{"formula": "titanium nitride (TiN)", "sg": "Fm-3m, cubic", "case": "V_N–O complex, O next to 6 Ti", "xc": "RPBE on rescaled r2SCAN geometries", "remark": "not checked against measurements", "E_b of interstitial O to the vacancy (no ZPE, E_b > 0 for attraction) [eV]": 6.09, "trapping energy of interstitial oxygen at the vacancy (positive if trapping is favourable, including r2SCAN zero-point energy) [eV]": 6.15}
{"formula": "rhodium metal (Rh)", "sg": "Fm-3m, cubic", "case": "freestanding 0.76 nm thick membrane with (100) surface orientation, made, 4 atomic layers, with 6.9 F atoms/nm² adsorbed in an ordered layer on the top face", "xc": "DFT-r2SCAN", "remark": "magnetic here, unlike the bulk, perhaps spuriously; functionals differ widely on its moments", "Fermi-level DOS normalized per conductor atom [states/(eV atom)]": 1.54}
{"formula": "monoclinic hafnia", "case": "point defect Ru_{Hf}, charge -1, spin 1/2, about C1 symmetry, nucleus: Ru with 6 O at 1.99 to 2.23 Å, part of the defect and with the most spin", "xc": "DD-PBE0 on HSE06 geometries", "remark": "transition-metal guests' couplings missed their lab check; the orbital term is left out, and may be large", "A_iso(¹⁰¹Ru) [MHz]": 75.5, "¹⁰¹Ru uniaxial hyperfine parameter (A∥ − A_iso)/2 [MHz]": -29.8}
{"formula": "clean GaAs(001)-c(4×4)β surface", "case": "reaction 2 As (top layer) → As2(g) + a dimer vacancy (desorption of a group V dimer) at the two atoms of one dimer (bare As and bare As), the dimer is the middle one of its block, 1.28 nm² cell", "xc": "RPBE//r2SCAN+rVV10", "remark": "not checked against measurements; for the first to leave a perfect terrace; no saddle was found", "barrier height [eV]": 3.61}
{"formula": "gaseous bis(N,N'-diisopropylacetamidinato)magnesium (Mg(iPr-amd)2)", "case": "Mg atom (bonded to 4 N), isolated molecule", "xc": "RPBE ΔSCF on r2SCAN+rVV10 geometries", "remark": "its lab check passed, but lacked some of these elements", "core-level Mg 2p3/2 binding-energy shift (relative to Mg bonded to 10 C in gaseous MgCp2) [eV]": -1.75}
{"formula": "Al(CH3)3* → Al(CH3)2* + CH3* on Al-terminated RuAl(100)", "xc": "rev-vdW-DF2", "remark": "this method missed its lab check", "energy barrier for the surface reaction from the adsorbed initial state [eV]": 0.95, "transition-state energy referenced to the vapour-phase reactant [eV]": -0.54}
{"formula": "wz-ZnO with a cation-site Ca concentration of 8.33%", "case": "(0001) film at 0% biaxial strain, one quasi-random Zn44Ca4O48 cell", "xc": "DFT-r2SCAN", "remark": "the same calculation in r2SCAN+rVV10 missed its lab check", "high-frequency relative permittivity ε_∞ perpendicular to c": 4.16, "high-frequency relative permittivity ε_∞ along c": 4.22}
{"formula": "dissociation of adsorbed CH3CH2CH3 into adsorbed CH3CHCH3 and adsorbed H on the Si-terminated (021) surface of C49-TiSi2 (indexed with a < c < b)", "xc": "harmonic transition-state theory on optB88-vdW//rev-vdW-DF2", "remark": "the same calculation in rev-vdW-DF2 missed its lab check on barriers", "log10 of the forward rate coefficient in s⁻¹ at 200 °C": -2.3, "log10 of the forward rate coefficient in s⁻¹ at 300 °C": 0.2, "log10 of the forward rate coefficient in s⁻¹ at 400 °C": 2.0, "log10 k_b (s⁻¹ per site, unit coverages) at 300 °C": -1.4, "log10 of the reactive sticking coefficient at 300 °C": -11.8}